DFT results

Crystal & Symmetry & System & Method & Remark & Result \\
\hline
α-quartz silica & - & Al_Si–Hf_Si center, charge 0, spin 1/2, about C1 symmetry, nucleus: Al with 4 O at 1.68 to 1.79 Å, part of the defect, 1.79 Å from the atom with the most spin & hybrid DFT (HSE06) & HSE06, which gave the structure, may spread the hole too far; the isotropic part lacks core polarization & smallest-magnitude principal value of the ²⁷Al hyperfine tensor -26.8 MHz; intermediate-magnitude principal component of A(²⁷Al) -28.6 MHz; largest-magnitude principal value of the ²⁷Al hyperfine tensor -29.1 MHz \\
amorphous In-Ga-O with In:Ga = 2:1 & - & O atom (bonded to 2 In and 1 Ga at 1.80 to 2.20 Å), non-defective cell, melt-quench realization 4 & HSE06 on r2SCAN geometries & such values missed their lab check; a learned potential made the glass & nuclear quadrupole coupling constant C_Q of ¹⁷O 4.63 MHz \\
(0001)-oriented β-Si3N4 with 6.0 NH2 and 6.0 NH surface species per nm² & - & band of the umbrella of CH3 bonded to O (2 modes per cell) at the reacting site after the step N-H* + SiPh(OMe)3 → N-SiPh(OMe)2* + MeOH, cell covering 1.5 square nanometres & DFT (PBEsol) & not checked against measurements; the product may have lower forms & infrared intensity per cell for polarization perpendicular to the surface 4.0 km/mol \\
HZO & Pc & C_O–W_Hf center, polar orthorhombic phase, Hf and Zr in alternate (001) planes, charge -1, spin 1/2, on the O site with 1 Hf and 2 Zr at a mean 2.11 Å, about C1 symmetry, nucleus: C with 1 W at 1.79 Å and 2 Zr at 2.15 to 2.22 Å, part of the defect, 1.79 Å from the atom with the most spin & r2SCAN on HSE06 geometries & - & integrated spin magnetization in the atom's Voronoi volume -0.062 electrons \\
AlInP2 & P-4m2 & Na_Al & r2SCAN with HSE06 band edges + a polaron self-interaction correction & - & (-1/-2) charge transition level above the VBM 0.85 eV; (-1/-2) charge transition level below the CBM 1.41 eV \\
(0001)-oriented α-Al2O3 with a hydroxylated surface, 15.3 bridge-bonded OH per nm² & - & reaction O-SiMe3* + [AlMe2(OiPr)]2 → O-Al2Me3(OiPr)2* + SiMe4 (inhibitor's displacement; following O-H* + SiMe3(NMe2) → O-SiMe3* + HNMe2; the grafted Si is bonded to one O of the surface), cell cross-section 1.37 nm² parallel to the surface & r2SCAN+rVV10 & - & Al–O distance for the bond formed in the reaction, in the product 1.76 Å \\
the reaction AlHF2* → AlF2* + H* on Al/Ru-terminated RuAl(110) & - & - & rev-vdW-DF2 & this method missed its lab check; the top lies below the separated reactants or products & activation energy (Ea) relative to the adsorbed reactant state 0.09 eV; transition-state energy relative to the gas-phase reactant -2.61 eV \\
wet-etch step in which H2O2 cleaves the Ga-N bond of Ga(OH)2(H2O)-NHGa(OH)2(H2O), a cluster representing GaN, in water without breaking its own O-O bond & - & 3 additional explicit H₂O, etchant at 1 mol L⁻¹, path starting with binding of the new group at the metal center & ωB97M-V/SMD//B3LYP-D4 & this method missed its lab check; the metal has fewer neighbors than in many solids, so may react far more easily than its film; the metal may hold too few waters; ωB97M-V's barriers on metals are below measured ones; forms with a further bridge, which can be much lower, were left out & ΔΔG‡_solv (continuum model, 25 °C) 34.7 kJ mol⁻¹; contribution of the zero-point energy change to the free energy of activation at 25 °C -4.4 kJ mol⁻¹; thermal enthalpy term ΔH‡_therm of the Gibbs energy of activation at 25 °C -1.7 kJ mol⁻¹; entropic contribution (−TΔS‡) to the Gibbs free energy of activation at 25 °C 3.8 kJ mol⁻¹ \\
bare tetragonal SrTiO3(001), SrO-ended & - & ordered monolayer of the phosphonic acid C10H6F17O3P (R-PO(OH)2 → RPO3H* + H*, R = 1H,1H,2H,2H-perfluorodecyl, H* on a surface anion), molecular coverage 1.65 nm⁻², 1 per periodic cell & rev-vdW-DF2 & this kind of calculation missed its lab check; protons moved, so the layer isn't quite the equation's product & monolayer height, measured from the uncoated surface's highest atom to the molecules' highest atom with H omitted 8.7 Å \\
titanium disilicide & Fddd & C54, axes ordered b < a < c, [100] uniaxial compression, transverse and shear stresses relaxed & DFT (r2SCAN) & - & Si–Si bond length (most elongated bond, 10% compressive strain) 2.523 Å \\
gas-phase ligand exchange ScCp2Cl + SiH3N(CH3)2 → Sc(N(CH3)2)Cp2 + SiH3Cl & - & - & collision-limit rate theory on PW6B95-D3(BJ)//ωB97X-D3(BJ) & not checked against measurements; no saddle was found, and the real rate may be far lower & upper-bound log₁₀[k∞(100 °C)/(cm³ molec⁻¹ s⁻¹)] -23.8; upper-bound log₁₀[k∞(200 °C)/(cm³ molec⁻¹ s⁻¹)] -21.2; upper-bound log₁₀[k∞(300 °C)/(cm³ molec⁻¹ s⁻¹)] -19.4; upper-bound log₁₀[k∞(400 °C)/(cm³ molec⁻¹ s⁻¹)] -18.2 \\
cubic yttrium oxide & Ia-3 & Ca_Y, Y site with 6 O ligands, mean bond length 2.28 Å, net spin moment 1 μB when the charge is 0 and 0 μB when it is -1 & DD-r2SCAN & the same atoms are lower as another defect; from an extrapolated curve; such values missed their lab check & relaxation energy in charge state 0, from the equilibrium geometry of charge state -1 1.21 eV; Huang–Rhys factor in charge state 0, starting from the geometry of charge state -1 33 \\
surface obtained by adding 1.2 H atoms per nm² to bare W(110) & - & recoil ejection of H from the surface, single trajectory, topmost H bonded to 3 W atoms of the slab and given 3.276 eV of kinetic energy along the outward normal, 0.85 nm² supercell, T = 0 K & r2SCAN molecular dynamics & - & maximum restoring force on the H atom 2.03 eV/Å; upward shift of the hydrogen atom where the force is largest 0.98 Å; polar emission angle as the H comes clear of the surface 23 degrees; surface-parallel component of the H kinetic energy at escape 0.03 eV; slab KE as H clears the surface 0.01 eV; Δr_max of the slab atoms as the ejected H comes clear 0.01 Å \\
Si(111)(2×2) surface reconstructed with adatoms and rest atoms, no adsorbates & - & etch step F2(g) → 2 F (each on 1 Si) (F2 breaking its F-F bond), simulation cell with a 1.54 nm² cross-section parallel to the surface & HSE06-D3(BJ)//r2SCAN+rVV10 & not checked against measurements & reaction energy with the separated reactants as the zero of energy -9.53 eV \\
amorphous In-Ga-Zn oxide (In:Ga:Zn = 2:1:2) & - & Ga atom (bonded to 5 O at 1.87 to 2.01 Å), defect-free, quenched sample 7 & HSE06 on r2SCAN geometries & such values missed their lab check; a learned potential made the glass & C_Q(⁷¹Ga) 12.4 MHz \\
4H-silicon carbide & - & P_C–H_i center, cubic-like C lattice site (k), N↑ − N↓ = 0 at charge +2 and 1 at charge +1 (moments in μB), local-minimum but not lowest-energy structure at charge +1 & hybrid DFT (HSE06) & one charge is never the lowest (negative U); it has rearranged away from the named sites; the pair isn't bound at some charges; one vibration describes it poorly; such values missed their lab check & Huang–Rhys factor in charge state +2, starting from the geometry of charge state +1 7.9; effective phonon energy ħΩ in charge state +2, along the +2/+1 configuration coordinate 49 meV; effective phonon energy ħΩ in charge state +1, along the +2/+1 configuration coordinate 55 meV; luminescence band width at 0 K for capture of a hole by the defect with charge +1 0.31 eV \\